EuPdP (P63/mmc): calculated and measured properties

### Lattice constant a
| source | value | notes |
|---|---|---|
| DFT-PBEsol | 4.109 Å | calculated |
| measured | 4.15 Å | Ni2In type |

### Lattice constant c
| source | value | notes |
|---|---|---|
| DFT-PBEsol | 8.085 Å | calculated |
| measured | 8.112 Å | Ni2In type |